We ran r2SCAN+rVV10 on h-YInO<sub>3</sub> and found that its enthalpy of formation is -2.9 eV per atom.

Experiment gives PbF2 (Pnma) a formation enthalpy of -664 kJ/mol (orthorhombic). We ran HSE06+D3 on alpha-PbF<sub>2</sub> and found that its enthalpy of formation is -2.4 eV per atom.

We ran r²SCAN on Al1 Ge1 Nd1 in I4<sub>1</sub>md, #109 and found that its enthalpy of formation is -0.8 eV per atom.

We ran r2SCAN+rVV10 on Ag1 Ce5 Sn3 in P6<sub>3</sub>/mcm, #193 and found that its enthalpy of formation is -0.6 eV per atom.

When Co1 Pd1 Zr4 in P4/mcc, #124 is calculated with r²SCAN, the enthalpy of formation is -0.3 eV per atom.

When Ca1 F6 Sn1 in R-3, #148 is calculated with r²SCAN, the enthalpy of formation is -3.3 eV per atom.

When As16 In15 Ru1 in I-43m, #217 is calculated with r2SCAN+rVV10, the enthalpy of formation is -0.3 eV per atom.

When Ca1 Rh1 Sb1 in Pnma, #62 is calculated with r2SCAN+rVV10, the enthalpy of formation is -0.9 eV per atom.

We ran OFR2 on Ni7 Ti3 in C2/m, #12 and found that its enthalpy of formation is -0.4 eV per atom.

We ran HSE06 on Ga2 O6 Sr3 in P2<sub>1</sub>/c, #14 and found that its enthalpy of formation is -2.5 eV per atom.

We ran HSE06+D3 on Br6 Na2 Ti1 in R-3, #148 and found that its enthalpy of formation is -1.5 eV per atom.

When Cu2 S3 Si1 in Imm2, #44 is calculated with r²SCAN, the enthalpy of formation is -0.5 eV per atom.